First-principles data

A surface Cu atom (bonded to 8 Cu, and to F of the adsorbate; 0.1 Å above the adsorbate-free surface's top heavy atom; one of 4 alike) beside reacted F2 (split into 2 × F (on Cu)) on bare Cu(100) (coverage 0.99 per nm²) was studied in PBEsol ΔSCF on r²SCAN+rVV10 geometries (remark: its lab check passed, but had no case like this; other products may be lower), where its Cu 2p3/2 core-level binding energy relative to EF (calibrated against one experimental peak) equals 932.17 eV and its Cu 2p3/2 relative binding energy (substrate line set to zero) equals -0.64 eV. Within r²SCAN ΔSCF on r²SCAN+rVV10 geometries, a Cu atom (in C5H12CuNO; bonded to O and N, and to 2 Si of the surface) of the adsorbed product of the step Si-H* + Cu(dmap)2 → Si-Cu(dmap)* + Hdmap (dmap = 1-dimethylamino-2-propoxo) on Si(100)-(2×1), with one H on each dimer atom (coverage 0.85 per nm²) (remark: its lab check passed, but had no case like this; its calibration, in a metal, may not carry over; the product may have lower forms; less sure for a transition metal in a compound) is found to have an EB(Cu 2p3/2) (adsorbate-free surface E_vac = 0, calibrated to one experimental line) of 937.58 eV.